Task: estimate the HISS result for NpSe2 (neptunium diselenide) in P4/nmm.
Answer: net magnetic moment 1.29 μB per atom

Task: estimate the DFT-HSE06 result for MnIr2Ga in Fm-3m.
Answer: net magnetic moment 1.07 μB per atom

Q: What does DFT-HSE06 give for AlB2-type chromium diboride (biaxially strained by -1% in the (0001) plane)?
A: The net magnetic moment is 0.77 μB per atom.

Task: estimate the mBEEF result for FeSbO4 (ferric antimonate) in I41md (opposite spins on successive (001) layers).
Answer: net magnetic moment 0.00 μB per atom

Task: estimate the DFT-PBEsol result for MnIn2S2Se2 in C2 (spins parallel).
Answer: net magnetic moment 0.71 μB per atom

Task: estimate the r2SCAN+D3(BJ) result for Co1 Mn1 O4 in P21.
Answer: net magnetic moment 0.67 μB per atom

Task: estimate the AM05 result for Fe1 Mn4 Ni4 Pt1 in P4mm (biaxially strained by +1.6% in the (001) plane).
Answer: net magnetic moment 1.93 μB per atom

Task: estimate the DFT-PBEsol result for C1 Cr1 Fe2 Sn1 in P4/mmm (biaxially strained by -2% in the (001) plane).
Answer: net magnetic moment 0.45 μB per atom

Task: estimate the OFR2 result for Co1 Ir5 in Amm2 (up-up-down-down antiferromagnetic order).
Answer: net magnetic moment 0.00 μB per atom

Task: estimate the r2SCAN+SOC result for FeCo2Pb in Fm-3m.
Answer: net magnetic moment 1.50 μB per atom

Task: estimate the DFT-r2SCAN result for Al1 C2 Fe6 Sn1 in P4/mmm (P4/mmm ordered phase, 67% dissimilar pairs).
Answer: net magnetic moment 1.15 μB per atom

Task: estimate the DFT-HSE06 result for Cr1 O6 Rb1 Te1 in P312 (under an applied pressure of 5 GPa).
Answer: net magnetic moment 0.11 μB per atom

Q: What does DFT-r2SCAN give for Co1 Fe3 Ni3 Pd1 in Imm2?
A: The net magnetic moment is 1.62 μB per atom.

Q: What does r2SCAN+D3(BJ) give for C12H8Br2CuN4 in P-1?
A: The net magnetic moment is 0.04 μB per atom.

Q: What does r2SCAN+rVV10 give for F2 Fe2 O4 Sr3 in I4/mmm?
A: The net magnetic moment is 0.67 μB per atom.

Q: What does HSE03 give for Co2Ag3Cu3 in Amm2?
A: The net magnetic moment is 0.53 μB per atom.